Task: estimate the transition-state theory on rev-vdW-DF2//r2SCAN+rVV10 result for the reaction [C4H7O]* + Ru(EtCp)2 → EtCp* + [C4H7O]Ru(EtCp)* (Ru(EtCp)2 = bis(ethylcyclopentadienyl)ruthenium) at a full inhibitor layer of butanal (bound by butanal → C4H7O* + ½ H2; 4.0 per nm²) on bare W(110) (1.48 nm² cell, gas at 10 Pa) (remark: not checked against measurements; from a constrained structure, not a true saddle; the final products' energy is unknown; with estimated vibrations).
Answer: log10 of the net turnover frequency in s⁻¹ at 150 °C, neglecting competing reactions -60.5, log10 of the net turnover frequency in s⁻¹ at 250 °C, neglecting competing reactions -49.3 and log10 of the net turnover frequency in s⁻¹ at 350 °C, neglecting competing reactions -41.6